DFT results

compound; case; functional; remark; ΔH_TS (298 K, singlet, step 2 of 2, vs. separated reactants) [kJ/mol]
gas-phase reaction CoCp(CO)2 + SiF(OSiH3)3 → CoF(CO)2 + Si(OSiH3)3(cyclo[CHCHCHCHCH]); "second reactant: a molecular model of a fluoride; surface modeled: silica"; r²SCAN-D4//ωB97X-D3(BJ); "not checked against measurements; another of the model's groups binds in the highest saddle, which may lie too low"; 195.0